DFT results

TiS (No. 187), uniaxial [0001] strain of +2%, laterally clamped by GFN1-xTB (tight binding) -> DOS within ~0.2 eV of EF 2.085 states/eV per atom, average band velocity magnitude at EF 0.616 10⁵ m/s, E(ε) − E(0) 4.106 meV/atom, stress along the uniaxial loading direction (positive for tension) 3.565 GPa
Pt2Ni2GeSi3 (Pm) by optB88-vdW -> DOS within ~0.2 eV of EF 0.240 states/eV per atom
Heusler Co2MnGa (Fm-3m), at 4 GPa by PBEsol -> DOS within ~0.2 eV of EF 0.525 states/eV per atom, average band velocity magnitude at EF 2.047 10⁵ m/s, near-EF spin polarization 78.74 %, maximum local spin moment 2.629 μ_B, free-carrier plasma energy averaged over all directions 2.174 eV, ρ0λ averaged over transport directions 26.28 10⁻¹⁶ Ω m² [lab value: Co2MnGa (L21, Fm-3m) at ambient pressure: ordered moment 3 μB (for Mn)]
Mg₂Zn (No. 187) by PW91 -> DOS within ~0.2 eV of EF 0.371 states/eV per atom
MoReS₄, sheet by WC -> DOS within ~0.2 eV of EF 0.494 states/eV per atom
LaNbSe₄ (No. 115), at the lattice parameters of YNbSe₄ by PBE (remark: doubtful) -> DOS within ~0.2 eV of EF 0.299 states/eV per atom
SrTaP₂Cl (No. 46) by PBE -> DOS within ~0.2 eV of EF 0.183 states/eV per atom
GeSiSb₂Cl₂ (No. 25) by r2SCAN+D3(BJ) -> DOS within ~0.2 eV of EF 0.354 states/eV per atom
LaScRu2O6 (R3) by PBE -> DOS within ~0.2 eV of EF 0.477 states/eV per atom, near-EF spin polarization -80.60 %, maximum local spin moment 0.792 μ_B
Pt₃In₃Sn₂ (No. 25), biaxially strained by +1% in the (100) plane by PBE (remark: doubtful) -> DOS within ~0.2 eV of EF 0.407 states/eV per atom
CuGa₂GeN₄ (No. 187), at the lattice parameters of CuGa₂SiN₄ by PBEsol -> DOS within ~0.2 eV of EF 0.140 states/eV per atom
SnGe (No. 53), biaxially strained by +1% in the (001) plane by PBEsol -> DOS within ~0.2 eV of EF 0.111 states/eV per atom, E(ε) − E(0) 1.325 meV/atom, mean in-plane stress σ∥ (positive = tensile) 0.777 GPa
YHf2Zr (Pmm2), +1.2% uniaxial strain along [001] by revPBE -> DOS within ~0.2 eV of EF 0.883 states/eV per atom, average band velocity magnitude at EF 2.698 10⁵ m/s, E(ε) − E(0) 1.225 meV/atom, stress along the uniaxial loading direction (positive for tension) 1.279 GPa
TaNb₂N₃ (No. 139) by r2SCAN -> DOS within ~0.2 eV of EF 0.417 states/eV per atom
Ta₂S₅ (No. 65), pressure: 4.5 GPa by AM05 -> DOS within ~0.2 eV of EF 0.524 states/eV per atom
1T-TiSe₂ (No. 164) by r2SCAN+rVV10 -> DOS within ~0.2 eV of EF 0.194 states/eV per atom, average band velocity magnitude at EF 3.385 10⁵ m/s
FeCo₂NiB₄ (No. 6) by revPBE -> DOS within ~0.2 eV of EF 0.311 states/eV per atom, near-EF spin polarization -26.37 %, maximum local spin moment 0.593 μ_B
CaGa₂ (No. 194), +2% biaxial strain parallel to (0001), zero out-of-plane strain by revTPSS -> DOS within ~0.2 eV of EF 0.142 states/eV per atom
MoP (No. 187), +2% biaxial strain parallel to (101̄0), zero out-of-plane strain by vdW-DF-cx -> DOS within ~0.2 eV of EF 0.404 states/eV per atom, average band velocity magnitude at EF 6.016 10⁵ m/s, E(ε) − E(0) 19.70 meV/atom, mean in-plane stress σ∥ (positive = tensile) 10.76 GPa
WZrN₂ (No. 51), at the lattice parameters of WMoN₂ by PBE -> DOS within ~0.2 eV of EF 0.256 states/eV per atom
RbAgF₃ (No. 221) by r2SCAN -> DOS within ~0.2 eV of EF 0.282 states/eV per atom, Hill shear modulus 20.91 GPa, Hill Young's modulus EH 56.96 GPa, elastic stiffness c11 107.3 GPa, elastic stiffness c12 49.41 GPa, elastic stiffness c44 16.79 GPa
Sc2PCl3 (P4/mmm), +3% uniaxial strain along [110], other dimensions held by revPBE -> DOS within ~0.2 eV of EF 0.361 states/eV per atom, E(ε) − E(0) 6.578 meV/atom, stress along the uniaxial loading direction (positive for tension) 2.986 GPa
Ba₂SnRuO₆ (No. 123) by r2SCAN+rVV10 -> DOS within ~0.2 eV of EF 0.189 states/eV per atom, near-EF spin polarization -68.85 %, maximum local spin moment 1.607 μ_B
GeSb2SeTe3 (R3m), +2.4% uniaxial strain along [0001] by PBEsol (remark: doubtful) -> DOS within ~0.2 eV of EF 0.222 states/eV per atom